Simulation summary

bare Mo(110) versus β-Si3N4(0001) with 6.0 OH and 6.0 NH per nm², initial uptake of MoCl5 after the inhibitor aniline (100 Pa; a layer with a one-molecule gap in each cell wherever it stays), precursor at 10 Pa; transition-state theory on r2SCAN+rVV10 (no better than guessing on published processes) (remark: this method missed its lab check on sticking probabilities; first steps on ideal surfaces, not a film's selectivity; the slab has a lower form; this approach missed its lab check on selectivity; uptake on Mo(110) may be too high; uptake on hydroxylated Si3N4 may be too high); log10 of the uptake rate on Mo(110) over that on hydroxylated Si3N4 (400 °C) 4.8; log10 of the uptake rate on Mo(110) over that on hydroxylated Si3N4 (550 °C) 4.7